Simulation summary

According to r²SCAN, O₅Sc₄ (I4/m, no. 87) (spin-orbit: if heavy) has a r2SCAN electron-phonon resistivity at 300 K in the lowest-resistivity direction, including any SOC correction of 21.35 micro-ohm cm, a ratio of worst-direction to best-direction resistivity in r2SCAN, after any SOC correction of 1.76, a phonon contribution to the electrical resistivity at 77 K (Ziman formula) of 1.43 micro-ohm cm, a temperature coefficient of the phonon-limited resistivity at 300 K (r2SCAN, with any spin-orbit correction) of 0.460 % per K, a Drude relaxation time at 300 K (r2SCAN, with any spin-orbit correction) of 9.1 fs and a bare plasma frequency from the r2SCAN functional, after any correction for spin-orbit effects of 4.23 eV.
According to r²SCAN, BaAg2 (P6/mmm) (spin-orbit: if heavy) has a r2SCAN electron-phonon resistivity at 300 K in the lowest-resistivity direction, including any SOC correction of 12.02 micro-ohm cm, a ratio of worst-direction to best-direction resistivity in r2SCAN, after any SOC correction of 1.83, a r2SCAN Ziman electron-phonon resistivity at 77 K, SOC-corrected where applicable of 3.19 micro-ohm cm, a temperature coefficient of the phonon-limited resistivity at 300 K (r2SCAN, with any spin-orbit correction) of 0.340 % per K, a Drude relaxation time at 300 K (r2SCAN, with any spin-orbit correction) of 20.9 fs and a bare plasma frequency from the r2SCAN functional, after any correction for spin-orbit effects of 4.07 eV.
According to r²SCAN, Al₂Cu₂Li₅ (P3̄m1, no. 164) (spin-orbit: if heavy) has a r2SCAN electron-phonon resistivity at 300 K in the lowest-resistivity direction, including any SOC correction of 8.70 micro-ohm cm, a ratio of worst-direction to best-direction resistivity in r2SCAN, after any SOC correction of 1.79, a phonon contribution to the electrical resistivity at 77 K (Ziman formula) of 1.29 micro-ohm cm, a temperature coefficient of the phonon-limited resistivity at 300 K (r2SCAN, with any spin-orbit correction) of 0.390 % per K, a Drude relaxation time at 300 K (r2SCAN, with any spin-orbit correction) of 10.7 fs and a bare plasma frequency from the r2SCAN functional, after any correction for spin-orbit effects of 6.70 eV.
At the r²SCAN level, CGeRu₂Y (Cmcm, no. 63) (spin-orbit: if heavy) shows a r2SCAN electron-phonon resistivity at 300 K in the lowest-resistivity direction, including any SOC correction of 35.44 micro-ohm cm, a ratio of worst-direction to best-direction resistivity in r2SCAN, after any SOC correction of 1.70, a r2SCAN Ziman electron-phonon resistivity at 77 K, SOC-corrected where applicable of 6.59 micro-ohm cm, a temperature coefficient of the phonon-limited resistivity at 300 K (r2SCAN, with any spin-orbit correction) of 0.382 % per K, a Drude relaxation time at 300 K (r2SCAN, with any spin-orbit correction) of 9.5 fs and a bare plasma frequency from the r2SCAN functional, after any correction for spin-orbit effects of 3.38 eV.